Simulation summary

1. bare Ru(0001) surface versus a methylated amorphous SiO2 surface used to model SiOCH, with 2.8 Si-CH3 and 1.4 OH per nm², initial uptake of dicarbonyl(cyclopentadienyl)cobalt with no inhibitor, precursor at 10 Pa: transition-state theory on optB88-vdW//r2SCAN+rVV10 (no better than guessing on published processes) (remark: r2SCAN+rVV10 missed its lab check on sticking probabilities; first steps on ideal surfaces, not a film's selectivity; one patch of a glass that a learned potential made; the slab may have a lower form; this approach missed its lab check on selectivity; uptake on Ru(0001) may be too high) orders of magnitude by which uptake on Ru(0001) is faster than on SiOCH at 150 °C 15.0, orders of magnitude by which uptake on Ru(0001) is faster than on SiOCH at 250 °C 12.6, orders of magnitude by which uptake on Ru(0001) is faster than on SiOCH at 350 °C 11.3